First-principles data

## Ge-doped (11-24)[1-100] symmetric tilt GB in hcp Ru, solute on the most highly compressed Ru site, 0.65 nm² of boundary per solute atom
r²SCAN results
remark: this method missed its lab check
dopant or impurity segregation energy, bulk Ru substitutional site as zero (negative if trapped): -0.17 eV